| formula | case | method | remark | electron-impact total ionization cross section (TICS) at 100 eV [Å²] | electron-impact total ionization cross section (TICS) at 200 eV [Å²] | electron-impact total ionization cross section (TICS) at 500 eV [Å²] | electron-impact total ionization cross section (TICS) at 1000 eV [Å²] |
|---|---|---|---|---|---|---|---|
| gaseous RuO2Br2 | name: dibromodioxoruthenium | binary-encounter-Bethe (BEB) theory on Hartree-Fock orbitals with an ωB97M-V threshold | not checked against measurements; its ionization threshold is unsure; Hartree-Fock's electronic state may differ from DFT's | 13.1 | 10.6 | 6.38 | 3.91 |